{"compound": "a-SiO₂ with a surface OH coverage of 4.1 per nm²", "system": "reaction O-H* + Hf(OiPr)4 → O-Hf(OiPr)3* + iPrOH (Hf(OiPr)4 = tetraisopropoxohafnium) at a full inhibitor layer of acetic acid (bound by AcOH + OH* → C2H3O2* + H2O; 3.4 per nm²), less one molecule per cell,, slab cell with a surface area of 1.45 nm²", "method": "HSE06-D3(BJ)//r2SCAN+rVV10", "remark": "not checked against measurements; an unconfirmed saddle; one patch of a glass that a learned potential made; the slab has a lower form", "ETS − E(separated reactants) [eV]": -1.01, "activation barrier relative to the adsorbed state [eV]": 0.58, "transition-state energy difference between the inhibited and uninhibited surfaces (inhibited − uninhibited, each at its best site) [eV]": 0.34}